{"formula": "Ge(111) whose top-layer Ge atoms each carry one Br", "case": "etch step (*Ge)3GeBr + H2O(g) → (*Ge)3Ge(OH) + HBr(g) (H2O replacing Br), 1.25 nm² cell", "xc": "transition-state theory on ωB97M-V//r²SCAN+rVV10", "remark": "r2SCAN+rVV10 missed its lab check on barriers", "log10 of the rate of crossing the barrier in s⁻¹ (from the gas at 1 Torr, per free site, 25 °C)": -19.5, "log10 of the rate of crossing the barrier in s⁻¹ (from the gas at 1 Torr, per free site, 250 °C)": -10.7, "log10 of the rate of crossing the barrier in s⁻¹ (from the gas at 1 Torr, per free site, 600 °C)": -5.9, "log10 of the rate constant of crossing the barrier in s⁻¹ (from the adsorbed state, 25 °C)": -12.6}
{"formula": "α-cristobalite SiO2(101) with 4.9 single silanols per nm²", "case": "reaction O-SiI3* + H2O → O-SiI2(OH)* + HI (co-reactant's ligand exchange; following O-H* + SiI4 → O-SiI3* + HI; the grafted Si is bonded to one O of the surface), 1.63 nm² cell", "xc": "transition-state theory on rev-vdW-DF2//r²SCAN+rVV10", "remark": "r2SCAN+rVV10 missed its lab check on barriers", "log10 of the rate of crossing the barrier in s⁻¹ (from the gas at 1 Torr, per free site, 100 °C)": -1.0, "log10 of the rate of crossing the barrier in s⁻¹ (from the gas at 1 Torr, per free site, 200 °C)": -0.7, "log10 of the rate of crossing the barrier in s⁻¹ (from the gas at 1 Torr, per free site, 300 °C)": -0.4, "log10 of the rate of crossing the barrier in s⁻¹ (from the gas at 1 Torr, per free site, 400 °C)": -0.3, "log10 of the rate constant of crossing the barrier in s⁻¹ (from the adsorbed state, 100 °C)": 1.1, "log10 of the rate constant of crossing the barrier in s⁻¹ (from the adsorbed state, 200 °C)": 3.3}
{"formula": "otherwise H-covered Si(110)", "case": "reaction SiH3CH3(g) → SiH2CH3* + H* (dissociative adsorption) at two top atoms that face each other across a trough (bare Si and bare Si), 1.25 nm² cell", "xc": "transition-state theory on r²SCAN+rVV10", "remark": "this method missed its lab check on barriers", "log10 of the rate of crossing the barrier in s⁻¹ (from the gas at 1 Torr, per free site, 400 °C)": 2.7, "log10 of the rate of crossing the barrier in s⁻¹ (from the gas at 1 Torr, per free site, 600 °C)": 2.5, "log10 of the rate of crossing the barrier in s⁻¹ (from the gas at 1 Torr, per free site, 800 °C)": 2.4, "log10 of the rate of crossing the barrier in s⁻¹ (from the gas at 1 Torr, per free site, 1000 °C)": 2.4}
{"formula": "clean (101̄0) surface of AlN", "case": "reaction NH2N(CH3)2(g) → NH2* + N(CH3)2* (dissociative adsorption; NH2 goes to the N atom and N(CH3)2 to the Al atom) at two top atoms that face each other across a trough (bare Al and bare N), 1.23 nm² cell", "xc": "transition-state theory on RPBE//r²SCAN+rVV10", "remark": "r2SCAN+rVV10 missed its lab check on barriers", "log10 of the rate of crossing the barrier in s⁻¹ (from the gas at 1 Torr, per free site, 1100 °C)": -1.0, "log10 of the rate of crossing the barrier in s⁻¹ (from the gas at 1 Torr, per free site, 1350 °C)": -0.5, "log10 of the rate of crossing the barrier in s⁻¹ (from the gas at 1 Torr, per free site, 1600 °C)": -0.1, "log10 of the rate constant of crossing the barrier in s⁻¹ (from the adsorbed state, 1100 °C)": 6.9, "log10 of the rate constant of crossing the barrier in s⁻¹ (from the adsorbed state, 1350 °C)": 8.1, "log10 of the rate constant of crossing the barrier in s⁻¹ (from the adsorbed state, 1600 °C)": 9.1}
{"formula": "otherwise adsorbate-free GaSb(110) surface", "case": "reaction AsH3(g) + CH3* → AsH2* + CH4(g) (exchange with a surface group; the molecule's H atom bonds to the surface group's C atom, and the rest of the molecule stays on the surface) at a surface Ga atom, a neighbouring Sb bears H, 1.58 nm² cell", "xc": "transition-state theory on rev-vdW-DF2//r²SCAN+rVV10", "remark": "not checked against measurements", "log10 of the rate of crossing the barrier in s⁻¹ (from the gas at 1 Torr, per free site, 400 °C)": -2.7, "log10 of the rate of crossing the barrier in s⁻¹ (from the gas at 1 Torr, per free site, 550 °C)": -1.8, "log10 of the rate of crossing the barrier in s⁻¹ (from the gas at 1 Torr, per free site, 700 °C)": -1.2, "log10 of the rate constant of crossing the barrier in s⁻¹ (from the adsorbed state, 400 °C)": 4.1, "log10 of the rate constant of crossing the barrier in s⁻¹ (from the adsorbed state, 550 °C)": 5.5, "log10 of the rate constant of crossing the barrier in s⁻¹ (from the adsorbed state, 700 °C)": 6.4}
{"formula": "otherwise H-saturated 3C-SiC(001)-2×1 slab", "case": "reaction H(g) + CH3* → CH4(g) (abstraction by a radical) at a surface Si atom, a neighbouring Si bears H, 1.52 nm² cell", "xc": "transition-state theory on HSE06-D3(BJ)//r²SCAN+rVV10", "remark": "r2SCAN+rVV10 missed its lab check on barriers; a higher saddle may lie on the way", "log10 of the rate of crossing the barrier in s⁻¹ (from the gas at 1 Torr, per free site, 1100 °C)": 2.1, "log10 of the rate of crossing the barrier in s⁻¹ (from the gas at 1 Torr, per free site, 1350 °C)": 2.6, "log10 of the rate of crossing the barrier in s⁻¹ (from the gas at 1 Torr, per free site, 1600 °C)": 3.0}
{"formula": "clean (110) surface of AlAs", "case": "reaction NH3(g) → NH2* + H* (dissociative adsorption; NH2 goes to the Al atom and H to the As atom) at two bonded surface atoms (bare Al and bare As), 1.36 nm² cell", "xc": "transition-state theory on RPBE//r²SCAN+rVV10", "remark": "r2SCAN+rVV10 missed its lab check on barriers", "log10 of the rate of crossing the barrier in s⁻¹ (from the gas at 1 Torr, per free site, 550 °C)": -0.5, "log10 of the rate of crossing the barrier in s⁻¹ (from the gas at 1 Torr, per free site, 700 °C)": 0.1, "log10 of the rate constant of crossing the barrier in s⁻¹ (from the adsorbed state, 400 °C)": 1.5, "log10 of the rate constant of crossing the barrier in s⁻¹ (from the adsorbed state, 550 °C)": 3.7, "log10 of the rate constant of crossing the barrier in s⁻¹ (from the adsorbed state, 700 °C)": 5.2}
{"formula": "(2×1) Si₀.₅Ge₀.₅(100) with one hydrogen atom chemisorbed on each atom of the surface dimers", "case": "etch step (*Ge)(*Si)(*SiH)GeF + HF(g) → (*Ge)(*Si)GeF2 + *SiH2 (HF breaking the Ge-Si dimer bond), at the Ge that starts bonded to F at 1.77, Si at 2.40, Si at 2.46 and Ge at 2.44 Å, whose 2.46 Å bond breaks, 1.22 nm² cell", "xc": "transition-state theory on RPBE//r²SCAN+rVV10", "remark": "r2SCAN+rVV10 missed its lab check on barriers; one random arrangement of the alloy", "log10 of the rate of crossing the barrier in s⁻¹ (from the gas at 1 Torr, per free site, 25 °C)": -19.0, "log10 of the rate of crossing the barrier in s⁻¹ (from the gas at 1 Torr, per free site, 250 °C)": -9.5, "log10 of the rate of crossing the barrier in s⁻¹ (from the gas at 1 Torr, per free site, 600 °C)": -4.3, "log10 of the rate constant of crossing the barrier in s⁻¹ (from the adsorbed state, 25 °C)": -11.8}
{"formula": "H-covered (110) surface of diamond", "case": "reaction CH3(g) + H* → CH4(g) (abstraction by a radical) at a surface C atom, 1.07 nm² cell", "xc": "transition-state theory on r²SCAN+rVV10", "remark": "this method missed its lab check on barriers", "log10 of the rate of crossing the barrier in s⁻¹ (from the gas at 1 Torr, per free site, 700 °C)": 2.7, "log10 of the rate of crossing the barrier in s⁻¹ (from the gas at 1 Torr, per free site, 900 °C)": 3.0, "log10 of the rate of crossing the barrier in s⁻¹ (from the gas at 1 Torr, per free site, 1100 °C)": 3.2}
{"formula": "clean β2(2×4)-reconstructed InAs(001)", "case": "reaction PH3(g) → PH2* + H* (dissociative adsorption) at the two atoms of one dimer (bare As and bare As), the dimer is a top one, 2.96 nm² cell", "xc": "transition-state theory on RPBE//r²SCAN+rVV10", "remark": "r2SCAN+rVV10 missed its lab check on barriers", "log10 of the rate of crossing the barrier in s⁻¹ (from the gas at 1 Torr, per free site, 400 °C)": -6.2, "log10 of the rate of crossing the barrier in s⁻¹ (from the gas at 1 Torr, per free site, 550 °C)": -4.4, "log10 of the rate of crossing the barrier in s⁻¹ (from the gas at 1 Torr, per free site, 700 °C)": -3.1}
{"formula": "amorphous Si₃N₄ slab bearing 4.3 NH₂ and 4.3 NH per square nanometer of surface", "case": "etch step (*N)3Si(NH2) + HF(g) → (*N)3SiF + NH3(g) (HF replacing NH2, with a neighbouring group of the surface as the proton's relay), at the Si that starts bonded to N at 1.73, N at 1.73, N at 1.79 and N at 1.79 Å, whose 1.73 Å bond breaks, 1.16 nm² cell", "xc": "transition-state theory on r²SCAN+rVV10", "remark": "this method missed its lab check on barriers; a higher saddle may lie on the way; its edge-sharing tetrahedra may be unusually reactive; one patch of a glass that a learned potential made; one site of one small amorphous model; the surface is metastable, as it has a lower form", "log10 of the rate of crossing the barrier in s⁻¹ (from the gas at 1 Torr, per free site, 250 °C)": -1.1, "log10 of the rate of crossing the barrier in s⁻¹ (from the gas at 1 Torr, per free site, 600 °C)": -0.1, "log10 of the rate constant of crossing the barrier in s⁻¹ (from the adsorbed state, 25 °C)": -9.6, "log10 of the rate constant of crossing the barrier in s⁻¹ (from the adsorbed state, 250 °C)": -0.5, "log10 of the rate constant of crossing the barrier in s⁻¹ (from the adsorbed state, 600 °C)": 4.3}